First-principles data

formula & space group & theory & result \\
\hline
triuranium silicide & #221 & r²SCAN & number of 6d electrons per uranium atom in filled states 2.7; band center ε_6d − EF of occupied U states -2.33 eV; number of 5f electrons per uranium atom in filled states 3.0; band center ε_5f − EF of occupied U states -0.88 eV; number of 3p electrons per silicon atom in filled states 2.2; band center ε_3p − EF of occupied Si states -2.68 eV \\
Bi2Gd3O8 & #8 & r²SCAN & magnetization M 0.00 Bohr magnetons per atom \\